First-principles data

## one Ag atom on a perfect, vacancy-free 1T-SnS2 ML sheet (freestanding), TS for passing through the sheet
r2SCAN+rVV10 results
remark: the spin state depends on the k-mesh
site-projected moment of Ag (Hirshfeld scheme): 0.01 Bohr magnetons
total magnetic moment: 1 Bohr magnetons